Q: What does PBE give for NbTi3Se8 (Pm-3m) (at 4.5 GPa)?
A: The largest spin moment on one atom is 0.351 μB.

Task: estimate the r²SCAN result for Mo2MnRbO8 (C2/m).
Answer: largest spin moment on one atom 3.690 μB